1. LaHf$_2$Ir$_2$ [I4/mmm, tetragonal], neutral $\mathrm{La_{i}}$ defect, vs. pure elements, 25 atoms/cell: DFT (LDA) (remark: doubtful: it includes the strain energy of another functional's geometry) energy of formation 1.73 eV
2. MnRuBi2P2 [Pm]: DFT-HSE06 calculated band-gap energy 0.00 eV
3. SnSi4 [C2/c], P substituting for Si (site 2 of 4), 1 in 24: DFT-HSE06 (remark: doubtful) ΔE$_{sub}$ 0.36 eV
4. Mo$_3$VS$_6$Se$_2$ [Cm, monoclinic]: r2SCAN+rVV10 electronic density of states near the Fermi level (within about 0.4 eV) 0.315 states/eV per atom
5. BeTl$_2$GeTe$_4$ [I-42m, tetragonal]: DFT-HSE06 volume 30.4 Å3/atom
6. TiRh$_6$Al$_5$ [Cmmm, orthorhombic], neutral $\mathrm{V_{Al}}$ defect (site 3 of 3), 36-site supercell: DFT-HSE06 electronic density of states near the Fermi level (within about 0.4 eV) 0.206 states/eV per atom
7. Sr$_5$Pt$_2$Sn [Fmmm, orthorhombic], $\mathrm{Ag_{Pt}}$ defect, 1/8 substitution: HSE12s electronic density of states near the Fermi level (within about 0.4 eV) 0.528 states/eV per atom
8. Cd$_6$S$_4$SeTe [P3m1, trigonal], neutral $\mathrm{V_{Cd}}$ defect (site 4 of 6), 36-site supercell: HSEsol (remark: doubtful: a missing or small moment may come from starting with too little spin, or none) total spin magnetic moment of the cell 0.000 Bohr magnetons, maximum site-projected spin moment 0.000 Bohr magnetons
9. Pt$_4$Sn(100) slab [I4/m, tetragonal], thickness t = 9.4 Å: DFT-PBEsol E$_{vac}$ − E$_F$ 5.12 eV
10. TaNbN(010) slab [P2$_1$/m, monoclinic], thickness t = 9.3 Å: DFT-r2SCAN surface energy γ 2.80 J m-2
11. CaYPd$_6$ [P4/mmm, tetragonal], $\mathrm{Sr_{Ca}}$ defect, 1/4 substitution: DFT-r2SCAN lattice parameter along the a axis 4.111 Å, unit cell dimension c 8.214 Å, doped-site bond distance d$_{avg}$, averaged over the 12 nearest neighbours 2.963 Å, change in cell volume per atom 1.101 %
12. potassium hexachlorocadmate [R-3c, rhombohedral], $\mathrm{Hg_{Cd}}$ defect, 1/4 substitution: DFT-HSE06 (remark: doubtful: it includes the strain energy of another functional's geometry) ΔE$_{sub}$ 1.70 eV
13. Pt$_3$NiAl$_4$ [P4/mmm, tetragonal]: DFT-PBEsol electronic density of states near the Fermi level (within about 0.4 eV) 0.379 states/eV per atom, Hill shear modulus 42.45 GPa, Young's modulus E in the Hill approximation 118.7 GPa, C11 209.5 GPa, C12 184.2 GPa, C13 188.2 GPa
14. ZrIn$_2$Al(100) slab [I4/mmm, tetragonal], thickness t = 10.3 Å: DFT-PBEsol (remark: doubtful) electronic density of states near the Fermi level (within about 0.2 eV) 0.615 states/eV per atom
15. In$_3$Ga$_4$As$_2$Sb$_5$ [P1, triclinic], neutral $\mathrm{V_{As}}$ defect (next to 3 Ga and 1 In), 28-site supercell: DFT-HSE06 calculated HOMO-LUMO energy gap ΔE$_{HL}$ 0.000 eV
16. SrCuZn3 [Cmcm], (100) surface, 6.0 Å film: DFT-HSE06 electronic density of states near the Fermi level (within about 0.2 eV) 0.392 states/eV per atom
17. Hf$_2$TiGeO$_8$ [Pmmm, orthorhombic], $\mathrm{In_{Ti}}$ defect, 1/4 substitution: DFT-r2SCAN lattice parameter along the a axis 3.097 Å, unit-cell parameter b 6.601 Å, unit cell dimension c 6.697 Å, doped-site bond distance d$_{avg}$, averaged over the 6 nearest neighbours 2.134 Å, change in cell volume per atom 1.717 %
18. In$_2$MnZr$_2$S$_6$(010) slab [C2/m, monoclinic], thickness t = 10.9 Å: DFT-HSE06 (remark: not the ground state) EA 4.13 eV
19. Ti2In [P63/mmc]: DFT-r2SCAN volume 18.4 Å3/atom
20. Al2C [P-3m1]: DFT-HSE06 calculated band-gap energy 0.00 eV
21. PdCr2Te4 [I41/amd], neutral Cr vacancy, 28-atom cell: DFT-HSE06 electronic density of states near the Fermi level (within about 0.4 eV) 0.408 states/eV per atom, spin polarization near E$_F$ -16.07 %, total spin magnetic moment of the cell 19.67 Bohr magnetons, maximum site-projected spin moment 3.454 Bohr magnetons
22. Rb$_2$TeBr$_4$I$_2$(101) slab [I4/m, tetragonal], thickness t = 12.7 Å: GW (G0W0@PBEsol) calculated smallest direct gap 3.848 eV
23. Hf$_3$Ni$_2$Si$_4$(110) slab [C2/m, monoclinic], thickness t = 10.7 Å: HISS+SOC electronic density of states near the Fermi level (within about 0.2 eV) 0.226 states/eV per atom
24. Bi3SbSe6 [P21/m], (010) surface, 4.1 Å film: DFT-PBEsol EA 3.82 eV